Simulation summary

compound, case, functional, remark, result
"perovskite CaTiO3:Y,Al (4 Y_Ca + 4 Al_Ti per 8 f.u.)", "one SQS supercell relaxed to zero stress, P1 symmetry, pseudocubic a ≤ b ≤ c", PBEsol on r²SCAN+rVV10 geometries, not checked against measurements, mean Born effective charge Z*_aa of O -2.59 e; average Born effective charge of O along the b axis -2.62 e; mean Z*_cc(O) -2.59 e
rutile TiO2 with 1 Ca for Ti and 1 O vacancy in 12 formula units, "lowest arrangement found, stress-free, space group Pm, the ideal rutile cell's axes a ≤ b", PBEsol on r²SCAN+rVV10 geometries, not checked against measurements; the rutile cell is partly reconstructed; the rutile cell can't hold a distortion that may lower it, mean Born effective charge Z*_aa of O -2.82 e; average Born effective charge of O along the b axis -2.82 e; mean Z*_cc(O) -3.34 e
rutile TiO2 with 2 Al for Ti and 1 O vacancy in 8 formula units, "lowest arrangement found, (100) film at -1% biaxial strain, space group P1, the ideal rutile cell's axes", PBEsol on r²SCAN+rVV10 geometries, not checked against measurements, mean Born effective charge Z*_aa of O -2.57 e; average Born effective charge of O along the b axis -2.51 e; mean Z*_cc(O) -3.03 e
SrTiO3 (perovskite), "(001) film clamped to the lattice of SrRuO3, space group Cc, pseudocubic axes a ≤ b", PBEsol on r²SCAN+rVV10 geometries, not checked against measurements; its symmetry isn't settled, mean Born effective charge Z*_aa of O -3.18 e; average Born effective charge of O along the b axis -3.18 e; mean Z*_cc(O) -3.25 e
Ge-substituted rutile TiO2 (1 Ge_Ti per 8-f.u. cell), "(001) film, -2% biaxial strain, space group C2/m, ideal rutile axes with a ≤ b", PBEsol on r²SCAN+rVV10 geometries, not checked against measurements, mean Born effective charge Z*_aa of O -3.07 e; average Born effective charge of O along the b axis -3.07 e; mean Z*_cc(O) -3.54 e
CaTiO3 (perovskite), "(001) film, -2% epitaxial strain, Pm phase, pseudocubic setting a ≤ b", PBEsol on r²SCAN+rVV10 geometries, not checked against measurements, mean Born effective charge Z*_aa of O -3.12 e; average Born effective charge of O along the b axis -3.12 e; mean Z*_cc(O) -2.89 e
anatase TiO2 supercell of 8 formula units with 2 Ti replaced by Er and 1 O vacancy, "space group P1, fully optimized lattice, most stable atomic arrangement found, axes referred to ideal anatase with a ≤ b", PBEsol on r²SCAN+rVV10 geometries, not checked against measurements; the anatase cell is probably only metastable; the anatase cell is partly reconstructed, mean Born effective charge Z*_aa of O -2.60 e; average Born effective charge of O along the b axis -2.47 e; mean Z*_cc(O) -2.61 e
rutile cell of 8 TiO2 formula units with 1 Ti replaced with Al and 1 H inserted interstitially, "lowest-energy configuration found, (110) film under -2% biaxial strain, space group P1, ideal rutile axes with a ≤ b", PBEsol on r²SCAN+rVV10 geometries, not checked against measurements, mean Born effective charge Z*_aa of O -2.72 e; average Born effective charge of O along the b axis -2.79 e; mean Z*_cc(O) -3.25 e; mean Born effective charge Z*_aa of H 0.95 e; average Born effective charge of H along the b axis 0.57 e; mean Z*_cc(H) 0.41 e
Ruddlesden-Popper Ca2ZrO4, "(001) film at -2% biaxial strain, space group Pbca, the ideal Ruddlesden-Popper cell's axes a ≤ b", PBEsol on r²SCAN+rVV10 geometries, not checked against measurements, mean Born effective charge Z*_aa of O -2.60 e; average Born effective charge of O along the b axis -2.60 e; mean Z*_cc(O) -2.48 e
anatase polymorph of TiO2 with substitution of 1 Ti by Ta and 1 O by N in every 8 formula units, "lowest-energy arrangement identified, unstressed, Cm, a ≤ b in the ideal anatase setting", PBEsol on r²SCAN+rVV10 geometries, not checked against measurements, mean Born effective charge Z*_aa of O -3.38 e; average Born effective charge of O along the b axis -3.15 e; mean Z*_cc(O) -2.86 e; mean Born effective charge Z*_aa of N -1.11 e; average Born effective charge of N along the b axis -7.05 e; mean Z*_cc(N) -3.43 e
coherent periodic TiO2/HfO2 multilayer in the anatase structure with (100)-oriented layers, "1 and 1 cation planes in turn, stress-free, space group P21/m, the ideal anatase cell's axes", PBEsol on r²SCAN+rVV10 geometries, not checked against measurements, mean Born effective charge Z*_aa of O -2.74 e; average Born effective charge of O along the b axis -2.83 e; mean Z*_cc(O) -2.59 e
"(Y, F) co-doped rutile TiO2 with 1 Y replacing Ti and 1 F replacing O in 8 formula units", "lowest-energy configuration found, relaxed to zero stress, space group Cm, parent rutile axes with a ≤ b", PBEsol on r²SCAN+rVV10 geometries, not checked against measurements, mean Born effective charge Z*_aa of O -2.83 e; average Born effective charge of O along the b axis -2.83 e; mean Z*_cc(O) -3.30 e; mean Born effective charge Z*_aa of F -1.55 e; average Born effective charge of F along the b axis -1.55 e; mean Z*_cc(F) -2.00 e
anatase (TiO2)_8 containing 1 substitutional Sn at Ti positions, "(101) film at +2% biaxial strain, space group Cm, the ideal anatase cell's axes", PBEsol on r²SCAN+rVV10 geometries, not checked against measurements, mean Born effective charge Z*_aa of O -3.13 e; average Born effective charge of O along the b axis -2.97 e; mean Z*_cc(O) -2.70 e